{"compound": "LaCr2BO6", "space_group": "R32", "system": "neutral Cr-on-La antisite (Cr_La), 40-atom host supercell", "method": "DFT-PBE", "total magnetic moment per cell [μ_B]": 3, "maximum local spin moment [μ_B]": 2.628}
{"compound": "InGa3TeSe3", "space_group": "P3m1", "system": "Sb substituting for Se (site 3 of 3), 1 in 12", "method": "DFT (LDA)", "remark": "doubtful", "total magnetic moment per cell [μ_B]": 0.000, "maximum local spin moment [μ_B]": 0.000}